Computed values

| Compound | Space group | System | Method | Remark | Result |
|---|---|---|---|---|---|
| InGaAl6P6As2 | Cm | - | DFT-LDA | - | volume 21.1 Å3/atom |
| orthorhombic Y2Sc4AlGaN8 | Cmmm, No. 65 | - | DFT (PBEsol) | - | calculated bandgap energy 0.37 eV |
| hexagonal ZrRuP | - | - | DFT (PBE) | - | electronic DOS in a window of about ±0.2 eV centered on the Fermi energy 0.602 states/eV per atom |
| (110)-oriented rock-salt BaTe surface | Fm-3m, No. 225 | 14.7 Å film | DFT (PBEsol) | - | mean nearest-neighbour distance 3.394 Å; extent of the slab's atomic coordinates along the surface normal 12.27 Å; minimum distance between any two atoms 3.345 Å |
| (11-20)-oriented rhombohedral AgCrS2 surface | R3m, No. 160 | 5.3 Å film | r2SCAN meta-GGA | doubtful: it includes the strain energy of another functional's geometry | surface energy σ 0.79 J m-2 |
| (0001)-oriented hexagonal Mg3Au surface | P6_3/mmc, No. 194 | 8.5 Å film | DFT (PBE) | - | mean nearest-neighbour distance 2.787 Å; extent of the slab's atomic coordinates along the surface normal 6.944 Å; minimum distance between any two atoms 2.726 Å |
| trigonal Al6Sb2PAs3 | P31m, No. 157 | - | DFT (PBEsol) | - | average electron effective mass 0.13 mₑ |
| rhombohedral ordered Mg0.5Zn0.5O | R-3m, No. 166 | - | SevenNet-l3i5 (machine-learned potential) | - | volume 9.9 Å3/atom |
| trigonal MoReS3Se | P3m1, No. 156 | P_{Se}, under -3% of biaxial strain in the (0001) plane, 1 in 4 | PBE+D3(BJ) | - | electronic DOS in a window of about ±0.4 eV centered on the Fermi energy 0.230 states/eV per atom |
| orthorhombic LaAs3O9 | C222_1, No. 20 | neutral V_{O} (site 5 of 5), 26-atom cell, from the pure elements | BLYP | doubtful: it includes the strain energy of another functional's geometry | energy of formation 0.24 eV |
| C2P2Te | - | 2D form | DFT (PBE) | - | electronic DOS in a window of about ±0.4 eV centered on the Fermi energy 0.211 states/eV per atom |
| orthorhombic ordered Hf0.75Zr0.25O2 | Pmm2, No. 25 | neutral V_{O} (site 1 of 6), 24-atom cell, from the pure elements | r2SCAN+D3(BJ)-ATM | doubtful: it includes the strain energy of another functional's geometry | energy of formation 6.57 eV |